| crystal | system | theory | remark | core-level O 1s binding-energy shift (relative to its element's mean in the defect-free film) [eV] |
|---|---|---|---|---|
| underdense amorphous InGaZnO4 of density 4.75 g/cm³ | O atom (of a hydroxyl; neighbours In at 2.08 Å (which has 4 O), In at 2.18 Å (6 O); H at 0.977 Å; 0.98 Å from the defect) at interstitial H (charge -1; as a hydroxyl; nearest metals In at 2.6 Å, Zn at 2.7 Å, In at 2.7 Å, Ga at 3.0 Å and Ga at 3.1 Å) | r2SCAN ΔSCF | a learned potential made the glass; metals trap two of the electrons, and in HSE06 such forms are almost never as stable as charge +1; without the cell's charged background, about 0.2 eV higher per unit of positive charge | 1.04 |